First-principles data

## clean Ru(0001), tetrakis(dimethylamido)hafnium adsorbed on a full inhibitor layer of acetylacetone (enol) (bound by Hacac → C5H7O2* + ½ H2; 2.5 per nm²), A = 1.57 nm² per cell
r2SCAN+rVV10 results
minimum distance between hydrogen atoms of the molecule and hydrogen atoms of the inhibitors: 2.15 Å
height of the precursor's Hf relative to the undisturbed layer's topmost non-H atom: 0.4 Å
net Bader charge on the adsorbed molecule: 0.03 e

## bare TiN(100) surface, tricarbonyl(2,3-dimethylbutadiene)ruthenium adsorbed on a full inhibitor layer of butanethiol (bound by BuSH → C4H9S* + ½ H2; 5.6 per nm²), A = 1.78 nm² per cell
r2SCAN+rVV10 results
remark: its electronic state is in doubt; the reference layer relaxed to a lower form
minimum distance between hydrogen atoms of the molecule and hydrogen atoms of the inhibitors: 2.20 Å
height of the precursor's Ru relative to the undisturbed layer's topmost non-H atom: 4.0 Å
net Bader charge on the adsorbed molecule: -0.01 e